First-principles data

Compound  Symmetry  Case  Method  Remark  Result
CuScHfS4  Imma  Gd on Cu's site  r2SCAN with HSE06 band edges  further charges may be stable; 4f levels left out  transition level above valence band (+2/+1) 0.87 eV; transition level below conduction band (+2/+1) 0.03 eV; transition level above valence band (+1/0) 0.89 eV; transition level below conduction band (+1/0) 0.01 eV
SrHf0.5Zr0.5O3  Pnma  randomly mixed alloy  HSE06  -  theoretical gap bowing 0.23 eV
Sr3Sn2  P4/mbm  -  r²SCAN  -  field gradient Vzz (Sn) -14.7 ×10²¹ V/m²; field gradient's asymmetry (Sn) 0.76
8H-ZnS  -  conduction electrons  HSE06 + spin-orbit coupling  -  Seebeck coefficient at 900 K (doping 1e+18 per cm³) -433 μV/K; Seebeck coefficient at 900 K (doping 1e+19 per cm³) -241 μV/K; Seebeck coefficient at 900 K (doping 1e+20 per cm³) -87 μV/K
V4AuZnC2  P-6m2  197Au Mössbauer effect  r²SCAN  -  quadrupole splitting (Au) -2.30 mm/s; field gradient Vzz (Au) -21.7 ×10²¹ V/m²; field gradient's asymmetry (Au) 0.00
Y6IrAg5  Cmmm  -  r²SCAN  -  field gradient Vzz (Ir) -3.13 ×10²¹ V/m²; field gradient's asymmetry (Ir) 0.07; quadrupole coupling size (Ir) 61.8 MHz; highest NQR line (Ir) 30.9 MHz
Ti4VIr3  I4/mmm  -  r²SCAN  -  elastic constant (C66) 81.2 GPa
Ag2ZnSnTe4  I-4  -  r2SCAN+rVV10 and r2SCAN  -  hole polaron mass 0.24 m_e
WO3  P-421m  Ta on W's site, in the growth that favours it most  r2SCAN with HSE06 band edges  The perfect crystal gains by a distortion that a defect or a carrier set off in another calculation, so it is probably unstable at 0 K, and these numbers are for the undistorted form  formation energy with Fermi level in mid gap 1.14 eV
CuNb3O8  P2_1/c  Mg_{Cu} defect  HSE06  further charges may be stable  transition level above valence band (+1/0) 1.37 eV; transition level below conduction band (+1/0) 0.41 eV
IrPt3  P4/nmm  193Ir Mössbauer effect  r²SCAN  -  quadrupole splitting (Ir) -0.42 mm/s; field gradient Vzz (Ir) -2.76 ×10²¹ V/m²; field gradient's asymmetry (Ir) 0.00
Ni2O(SO4)  C2/m  at T = 300 K  r2SCAN+U  -  median free path (heat carriers) 12 nm
WMnIr2  P4/mmm  -  r²SCAN  -  field gradient Vzz (Ir) -6.49 ×10²¹ V/m²; field gradient's asymmetry (Ir) 0.69; quadrupole coupling size (Ir) 128 MHz; highest NQR line (Ir) 68.9 MHz
MgZnO2  Pmc2_1  Zn_{i} defect  r2SCAN with HSE06 band edges  further charges may be stable  transition level above valence band (+2/+1) 3.56 eV; transition level below conduction band (+2/+1) 0.30 eV; transition level above valence band (+1/0) 3.57 eV; transition level below conduction band (+1/0) 0.29 eV
Bi3OsO8  P-1  -  r²SCAN  -  field gradient Vzz (Os) 16.3 ×10²¹ V/m²; field gradient's asymmetry (Os) 0.29; quadrupole coupling size (Os) 338 MHz; highest NQR line (Os) 171 MHz
Pt2Te3  R-3c  -  r2SCAN+rVV10  -  field gradient Vzz (Pt) 2.70 ×10²¹ V/m²; field gradient's asymmetry (Pt) 0.00
BaAgP  P6_3/mmc  -  HSE06 + spin-orbit coupling  -  undoped Seebeck coefficient (c, 600 K) 3 μV/K; undoped Seebeck coefficient (c, 900 K) 34 μV/K
LiNd2HO3  Immm  at T = 300 K  r²SCAN  -  heat capacity weighted anharmonic linewidth percent of frequency 6.2
Sr2Ir2Al  Immm  -  r²SCAN  -  field gradient Vzz (Ir) -31.0 ×10²¹ V/m²; field gradient's asymmetry (Ir) 0.27
columbite-type MgNb2O6  -  Cl_{O} defect, position 8d, fractional coordinates 0.08, 0.12, 0.59, growth limit with the lowest E_form for this defect  r2SCAN with HSE06 band edges  further charges may be stable  formation energy with Fermi level in mid gap 0.57 eV
Hf7ZrO16  P-1  Nb on Hf's site, site 2i at 0.33 0.09 0.97, in the growth that favours it most  r2SCAN with HSE06 band edges  -  formation energy with Fermi level at valence band top (charge +1) -3.40 eV; formation energy with Fermi level at valence band top (charge 0) 0.47 eV; formation energy with Fermi level at valence band top (charge -1) 4.88 eV
NaAlP2S6  Fdd2  -  r²SCAN  -  refractive indices for light polarised (along a) 1.915; refractive indices for light polarised (along b) 2.037; refractive indices for light polarised (along c) 2.226
KMnH2Cl8  P-1  -  HSE06  -  theoretical band gap 1.29 eV
Ag3(PF6)F2  C222  -  r2SCAN + spin-orbit coupling  The holes are so heavy that they may hop rather than move in bands, which the calculation assumes  undoped Seebeck coefficient with scattering by density of states (900 K) -1004 μV/K